According to r²SCAN, MgSnO3 in R3c has a theoretical density of 5.70 g/cc, a signed distance to the hull of all other phases (positive above) of 6 meV atom⁻¹ and a cohesive energy (E_coh) of 5.01 eV atom⁻¹.

According to the bands' velocities (r2SCAN, with PBEsol's spin-orbit correction), Ag1 Pt1 in P-6m2, hexagonal has a ħω_p (r²SCAN) of 6.50 eV.